| Formula | Space group | System | Theory | Remark | Result |
|---|---|---|---|---|---|
| Ag$_{10}$HfZr | I4/mmm | - | DFT (PBEsol) | - | density of states within about 0.4 eV of the Fermi level 0.497 states/eV per atom; shear modulus (Hill average) 31.72 GPa; Young's modulus (Hill average) 87.23 GPa; highest zone-centre vibration of the computed cell 206.7 cm⁻¹; energy of mixing from ZrAg5 and HfAg5 in the P4/mmm structure 0.183 meV/atom; Poisson's ratio (Hill average) 0.375 |
| AgInSe2 | R3m | - | PET-OMat-S (machine-learned potential) | - | energy relative to the I-42d structure 65.41 meV/atom |
| Li$_3$NbTe$_4$ | P$\bar{4}$3m | - | DFT (PBEsol) | - | hole mass (harmonic mean over directions) 1.132 m_e; shear modulus (Hill average) 2.99 GPa; Young's modulus (Hill average) 7.93 GPa; elastic constant C11 20.12 GPa; elastic constant C12 1.52 GPa |
| Ga$_3$InPSb$_3$ | P3m1 | uniaxial strain ε = -1% along [1$\bar{1}$00] | r2SCAN meta-GGA | - | lowest optical phonon at the zone centre (negative if imaginary) 33.00 cm⁻¹ |
| AlHf$_2$Pt$_2$Sb | I$\bar{4}$2d | - | r2SCAN meta-GGA | - | lattice constant a 6.267 Å; lattice constant c 12.53 Å; density 12.09 g/cm³; mean distance to the nearest neighbour 2.667 Å |
| Hg$_4$Se$_2$Te$_3$Zn | Imm2 | +3% shear deformation between [001] and [010] | PET-OMAD-S (machine-learned potential) | - | energy relative to the unstrained cell 1.816 meV/atom; shear stress 0.627 GPa |
| NbS | P$\bar{6}$m2 | - | DFT-LDA | - | density of states within about 0.2 eV of the Fermi level 0.579 states/eV per atom; mean Fermi velocity 5.925 10⁵ m/s; energy relative to the NiAs type structure 19.75 meV/atom |
| Cu3CdZn2O6 | P3m1 | - | DFT (PBEsol) | - | formation energy -0.83 eV/atom |
| Cu$_4$In$_2$MgTi | P4/mmm | - | HSE06 hybrid DFT | - | density of states within about 0.2 eV of the Fermi level 0.322 states/eV per atom |
| W6PtAl | Pm-3 | - | DFT (PBEsol) | - | density of states within about 0.2 eV of the Fermi level 0.426 states/eV per atom; shear modulus (Hill average) 148.7 GPa; Young's modulus (Hill average) 382.2 GPa; elastic constant C11 596.8 GPa; elastic constant C12 147.2 GPa; elastic constant C44 112.1 GPa |
| Ag$_2$CdS$_4$Ti | I$\bar{4}$ | - | PET-OMat-S (machine-learned potential) | - | volume 23.8 Å³/atom |
| CsKTe | P4$_2$/mmc | - | r2SCAN meta-GGA | - | formation energy -1.19 eV/atom |
| CoLaP | I4$_1$md | - | r2SCAN meta-GGA | - | calculated band gap 0.00 eV |
| MgO$_4$Y$_2$ | Imma | - | r2SCAN meta-GGA | doubtful | hole mass (harmonic mean over directions) 2.067 m_e |
| Pb2O3 | P21/c | +3% uniaxial strain along [100], other dimensions held | SevenNet-l3i5 (machine-learned potential) | - | energy relative to the unstrained cell 5.027 meV/atom; uniaxial stress, positive in tension 3.183 GPa |
| Ag$_2$Hf | P4/nmm | - | HISS | - | volume 19.3 Å³/atom |